Task: estimate the r²SCAN ΔSCF on r²SCAN+rVV10 geometries result for a surface Cu atom (bonded to 9 Cu, and to Mo of the adsorbate; 0.2 Å below the adsorbate-free surface's top heavy atom) beside intact adsorbed MoCl5 on uncovered (111) face of copper (coverage 1.14 × 10¹⁴ cm⁻²) (remark: its lab check passed, but had no case like this).
Answer: initial-state Cu 2p3/2 chemical shift referenced to the substrate signal -0.06 eV

Task: estimate the PBE0-D3(BJ) result for gaseous MoCl4(NMe2).
Answer: molecular dipole 4.95 D, energy of the highest-lying occupied molecular orbital -7.13 eV, calculated HOMO-LUMO energy gap 2.57 eV, E_ZPE 229.2 kJ mol⁻¹, S°(298 K) 485 J/(mol K) and harmonic frequency of the strongest IR band 389 cm^-1

Q: What does r2SCAN give for the complex formed by magnesium on the gallium site and scandium on the gallium site in alpha-gallium nitride (charge -1, Cs symmetry, local vibrational mode: the highest of 3, in a phonon gap) (remark: its lab check passed, but had no case like this)?
A: The ²⁴Mg → ²⁶Mg isotope shift of the harmonic frequency (defect Mg atom substituted) is -5.8 cm^-1.

Q: What does r²SCAN-D4//ωB97X-D3(BJ) give for gaseous RuCl2(CO) (name: carbonyldichlororuthenium) (remark: the singlet is spin-contaminated, so the true gap may differ much)?
A: The electronic energy of the singlet state with respect to the triplet state is 0.17 eV.

Task: estimate the rev-vdW-DF2//r²SCAN+rVV10 result for tricarbonyl(trimethylenemethane)ruthenium adsorbed on a full inhibitor layer of (dimethylamino)trimethylsilane (bound by SiMe3(NMe2) + H* → SiC3H9* + C2H7N; 2.8 per nm²), less one molecule per cell, on amorphous SiO2 surface bearing 4.1 OH groups per nm² (1.45 nm² of surface per supercell) (remark: not checked against measurements; one patch of a glass that a learned potential made; the slab has a lower form).
Answer: molecular ΔE_ads (negative for binding) -0.52 eV

Task: estimate the PBEsol result for polar orthorhombic (Pca21) ZrO2 with Y on 3.12% of the cation sites and V on 3.12% of the cation sites (stress-free, one quasi-random Zr30YVO64 cell, single domain, axis 1 the long one and 3 along the polarization as counted from fluorite) (remark: not checked against measurements).
Answer: elastic constant C11 312 GPa, elastic constant C22 356 GPa, elastic constant C33 352 GPa, elastic constant C23 120 GPa, elastic constant C13 98 GPa and elastic constant C12 122 GPa

Q: What does HSE06+rVV10 on r²SCAN+rVV10 geometries give for isolated Ta atom on a suspended pristine 1H-WS2 monolayer (remark: not checked against measurements; a trap on the path costs more to leave; assumes that the spin changes freely)?
A: The permeation barrier across the sheet, referenced to the landing site is 1.57 eV.

Task: estimate the optB88-vdW//r²SCAN+rVV10 result for the reaction [C2F3O2]* + HfCp(NMe2)3 → NMe2* + [C2F3O2]Hf(C5H5)(NMe2)2* (HfCp(NMe2)3 = (cyclopentadienyl)tris(dimethylamido)hafnium) at a full inhibitor layer of CF3COOH (bound by CF3COOH → C2O2F3* + ½ H2; 6.3 per nm²) on clean (0001) facet of Ru (1.57 nm² of surface per supercell) (remark: not checked against measurements; a surface atom is drawn up, over an unknown barrier; from a constrained structure, not a true saddle; its electronic state is in doubt; the adsorbed precursor is ionized, so this holds only at about one per cell).
Answer: activation energy Ea referenced to the adsorbed state 8.25 eV

Task: estimate the rev-vdW-DF2 result for an ordered monolayer of the thiol C10H5F17S (R-SH → RS* + H*, R = 1H,1H,2H,2H-perfluorodecyl, H* on a surface anion) on clean α-Al2O3(0001) surface (remark: this kind of calculation missed its lab check; at one density or more, a surface atom has sunk, which raises the work function, and another form may be as low).
Answer: most favourable monolayer density in terms of energy per molecule (of 2.04, 2.56 and 3.41) 2.04 molecules/nm²

Task: estimate the CCSD(T)//ωB97X-D3(BJ) result for the gas-phase electron–CHClBrI collision process yielding the CClBrI⁺ fragment ion, a neutral H atom and 2 free electrons.
Answer: minimum energy thermochemically required for the reaction at 0 K 11.67 eV

Task: estimate the r²SCAN ΔSCF on r²SCAN+rVV10 geometries result for a C atom (bonded to 3 H and Hf) of intact adsorbed Hf(MeCp)2Me(OMe) on surface-hydroxylated m-HfO2(-111) (2.3 OH_t and 2.3 OH_br per nm²) (coverage 0.76 × 10¹⁴ cm⁻²) (remark: not checked against measurements).
Answer: core-level C 1s binding-energy shift (relative to C bonded to 3 H and Hf in gaseous Hf(MeCp)2Me(OMe)) -0.53 eV, initial-state part of the C 1s shift (relative to C bonded to 3 H and Hf in gaseous Hf(MeCp)2Me(OMe)) 0.50 eV and final-state (screening) part of the C 1s shift (relative to C bonded to 3 H and Hf in gaseous Hf(MeCp)2Me(OMe)) -1.03 eV

Q: What does harmonic transition-state theory on optB88-vdW//rev-vdW-DF2 give for the elementary step Mo(CO)6* + O* → Mo(CO)5* + CO2* on Mo(110) (remark: the same calculation in rev-vdW-DF2 missed its lab check on barriers; a lower path, on which other bonds change too, may exist)?
A: The log10 k_fwd (s⁻¹ per site, unit coverages) at 200 °C is -4.4, the log10 k_fwd (s⁻¹ per site, unit coverages) at 300 °C is -1.2, the log10 k_fwd (s⁻¹ per site, unit coverages) at 400 °C is 1.0 and the log10 of the reverse reaction rate per site in s⁻¹ at unit coverages and 300 °C is 3.5.